Calculated properties

Compound, Symmetry, Functional, Remark, Enthalpy of formation [eV/atom]
Fe5Sb4, Imm2, HSE06 hybrid DFT, doubtful: it includes the strain energy of another functional's geometry, 0.07
CrPd2Au6, C2/m, PET-OMat-S (machine-learned potential), not the ground state, -0.07
LiBeAs, "P63mc, no. 186", DFT (PBEsol), -, -0.48
Sn2PtSe5S, "Cm, no. 8", r²SCAN+D3(BJ), -, -0.46
RuRh2Pd, "R-3m, no. 166", MACE-MPA-0 (machine-learned potential), -, 0.04
PdNi2Al3, "P4/mmm, no. 123", r2SCAN meta-GGA, -, -0.74
Ba2Cd, "I4/mmm, no. 139", DFT (PBEsol), -, -0.23
AuInTe2, Pccm, rVV10, -, -0.18